Computed values

| Formula | Space group | Case | Functional | Remark | Result |
|---|---|---|---|---|---|
| ThSrCl6 | #148 | - | PBEsol | without LO-TO splitting | highest zone-center phonon frequency 303 cm⁻¹ |
| GaCu2PtSc4 | #166 | (10-10)-oriented surface, film thickness 6.6 Å | vdW-DF3-opt2 | - | computed band gap 0.00 eV |
| HfTeSe4 | #12 | neutral Te vacancy, 36-atom supercell, referenced to the pure elements | r2SCAN+D3(BJ) | doubtful: the cell, or its vacuum, may be too small for this result | formation energy 1.45 eV |
| Ga2In2S3Se | #8 | free-standing 2D crystal, 1L nanosheet | SCAN | doubtful | electron affinity 4.20 eV |
| Ni4PdCo2 | #160 | - | SevenNet-l3i5 (machine-learned potential) | - | elastic constant C44 73.27 GPa; Poisson's ratio (Hill average) 0.341; longitudinal speed of sound in a polycrystal 6.204 km/s; transverse speed of sound in a polycrystal 3.047 km/s; elastic Debye temperature 451.0 K |
| zinc telluride (ZnTe) | - | Zr at the Zn position, 1/16 substitution | r2SCAN+D3(BJ)-ATM | - | net spin moment of the cell 2 μB; largest spin moment on one atom 1.178 μB |
| Zn4Mg2Se4STe | #8 | - | r²SCAN | - | volume 24.3 Å³ per atom |
| MoZrTi2C4 | #160 | Sc at the Zr position, 1/4 substitution | OFR2 | - | density of states within about 0.4 eV of the Fermi level 0.260 states/eV per atom |
| Al2GaC | #194 | - | r²SCAN | doubtful | density of states within about 0.4 eV of the Fermi level 0.208 states/eV per atom |
| Cd3Mg2S5 | #44 | - | HSE06 | - | volume 24.3 Å³ per atom |
| In2PdSc | #12 | Pb at the In position (12-fold site), 1/16 substitution | r²SCAN | - | lattice constant a 6.409 Å; lattice constant b 6.418 Å; lattice constant c 8.546 Å; mean distance from the doped site to its 12 nearest neighbours 3.237 Å; change in volume per atom 0.762 % |
| ScBiSb2Se6 | - | neutral Sb vacancy (6-fold site) in a sheet, 20-atom cell | r²SCAN | - | height between the outermost atoms 6.590 Å; mean outward shift of the defect site's first shell of neighbours -0.045 Å; largest shift of a host atom 0.275 Å |